Formula; Symmetry; Method; Result
YNiPdSi2; I-4m2; r2SCAN meta-GGA; "Bader volume averaged over Y sites 14.7 Å³; Bader volume averaged over Ni sites 14.1 Å³; Bader volume averaged over Pd sites 19.1 Å³; Bader volume averaged over Si sites 15.9 Å³"
Bi2 Br2 Mg1 Mn1 S4; C2/m; r2SCAN meta-GGA; "Bader volume averaged over Bi sites 23.1 Å³; Bader volume averaged over Mg sites 5.9 Å³; Bader volume averaged over Mn sites 12.0 Å³; Bader volume averaged over S sites 26.6 Å³; Bader volume averaged over Br sites 34.4 Å³"